Compound & Case & Functional & Result \\
\hline
Y,P-codoped polar orthorhombic HfO$_{2}$ (Pca2₁) with 6.25% Y and 6.25% P on the cation sites & stress-free, Hf$_{28}$Y$_{2}$P$_{2}$O$_{64}$ SQS supercell, one configuration & r2SCAN+rVV10 & effective coordination number of Y 6.3; mean bond length of Y 2.255 Å; effective coordination number of Hf 6.3; mean bond length of Hf 2.116 Å; effective coordination number of P 4.0; mean bond length of P 1.558 Å \\
antipolar orthorhombic (Pbca) HfO2 with Y on 6.25% of the cation sites and compensating vacancies on 1.56% of the O sites & clamped to the polar phase's (111) plane at -1% biaxial strain, in its own lowest orientation, one quasi-random Hf30Y2O63 cell & r2SCAN+rVV10 & effective coordination number of Y 6.9; mean bond length of Y 2.274 Å; effective coordination number of Hf 6.7; mean bond length of Hf 2.121 Å; effective coordination number of O 3.4; mean bond length of O 2.126 Å \\